First-principles data

According to r2SCAN, Ca<sub>3</sub>Au<sub>2</sub>Si<sub>3</sub> (Cmcm) has an elastic constant C<sub>11</sub> of 145 GPa, an elastic constant C<sub>12</sub> of 45.5 GPa, an elastic constant C<sub>13</sub> of 43.1 GPa, an elastic constant C<sub>22</sub> of 85.4 GPa, an elastic constant C<sub>23</sub> of 5.8 GPa and an elastic constant C<sub>33</sub> of 74.4 GPa. At the r2SCAN level, Ir<sub>2</sub>FeGa (I4/mmm) shows a V<sub>zz</sub> at the Fe nucleus of -1.34 ×10²¹ V/m², an iron electric field gradient (EFG) asymmetry parameter of 0.00, a V<sub>zz</sub> at the Ga nucleus of -0.26 ×10²¹ V/m², a gallium electric field gradient (EFG) asymmetry parameter of 0.00, a magnitude of the Ga quadrupole coupling constant of 1.09 MHz and a highest nuclear quadrupole resonance frequency of gallium of 0.546 MHz. According to r2SCAN, VRhH (P4/mmm) has a lightness in the CIE L*a*b* color space of 83, a CIELAB a* of 1, a CIE 1976 b* coordinate of -2 and a C* (CIELAB color) of 2. According to r2SCAN, W<sub>3</sub>Mo<sub>4</sub> (I4/mmm) has a W 5d partial density of states at the Fermi level per eV per W atom of 0.41 and a Mo 4d partial density of states at the Fermi level per eV per Mo atom of 0.49. According to r2SCAN+rVV10, C<sub>6</sub>H<sub>8</sub>N<sub>2</sub>O<sub>3</sub>S (P2<sub>1</sub>/c) has a number of 2p electrons per carbon atom in filled states of 2.8, a VBM-referenced center of mass of the occupied C 2p partial DOS of -5.23 eV, a number of 1s electrons per hydrogen atom in filled states of 0.5, a VBM-referenced center of mass of the occupied H 1s partial DOS of -7.28 eV, a number of 2p electrons per oxygen atom in filled states of 4.9 and a VBM-referenced center of mass of the occupied O 2p partial DOS of -3.80 eV. According to r2SCAN+U, K<sub>2</sub>MoF<sub>5</sub> (C2/c) has a heat of formation of -2.97 eV/atom. According to r2SCAN, LiTlF<sub>4</sub> (I4<sub>1</sub>/a) has a theoretical derivative of the smallest direct gap with respect to ln V of -4.97 eV and a bulk modulus of 86.4 GPa. At the r2SCAN level, Na<sub>4</sub>Cd<sub>2</sub>Si<sub>3</sub>O<sub>10</sub> (C2/c) shows a heat of formation of -2.38 eV/atom. At the r2SCAN+rVV10 level, C12H20CuN12Na2O18 (P-1) shows a total magnetic moment per atom of 0.02 μB per atom. At the r2SCAN+U level, Sr<sub>2</sub>V(BO<sub>3</sub>)<sub>2</sub> (R-3m) shows a maximum local spin magnetic moment μ<sub>spin</sub> within a sphere of 2.25 μ_B. At the r2SCAN level, La<sub>2</sub>Mg<sub>4</sub>CoPt (Amm2) shows an average Bader volume of La of 26.9 Å3, an average Bader volume of Mg of 12.6 Å3, an average Bader volume of Co of 39.8 Å3 and an average Bader volume of Pt of 43.1 Å3. According to r2SCAN, Sc8PdAg2 (C2/m) has an elastic constant C<sub>11</sub> of 116 GPa, an elastic constant C<sub>12</sub> of 45.4 GPa, an elastic constant C<sub>13</sub> of 56.4 GPa, an elastic constant C<sub>22</sub> of 123 GPa, an elastic constant C<sub>23</sub> of 52.9 GPa and an elastic constant C<sub>33</sub> of 120 GPa. At the r2SCAN+rVV10 level, Tl3Pu2SnTe6 (C2/m) shows a number of 6s electrons per thallium atom in filled states of 1.9, a centroid of the occupied Tl 6s PDOS (E<sub>F</sub> = 0) of -4.72 eV, a number of 6p electrons per thallium atom in filled states of 1.1, a number of 6d electrons per plutonium atom in filled states of 2.2, a number of 5f electrons per plutonium atom in filled states of 5.3 and a centroid of the occupied Pu 5f PDOS (E<sub>F</sub> = 0) of -1.17 eV. At the r2SCAN+rVV10 level, Ba<sub>8</sub>AuSb<sub>5</sub> (I-4) shows a theoretical lowest direct energy gap with spin–orbit effects of 0.78 eV. According to HSE06, C8H7FO3 (C2) has a theoretical VBM–CBM gap of 4.44 eV. According to r2SCAN, SrMgAg<sub>4</sub>Al<sub>2</sub> (R-3m) has an unscreened Drude plasma energy of 6.27 eV, a minimum principal-axis bare plasma energy ħω_p,min of 4.80 eV, an energy of the lowest plasmon mode of 8.52 eV, a localized surface plasmon resonance quality factor −ε<sub>1</sub>/ε<sub>2</sub> at 633 nm of 1.4, a total solar absorptance of an opaque surface of 25 % and a luminous transmittance of a 10 nm thick film of 41 %.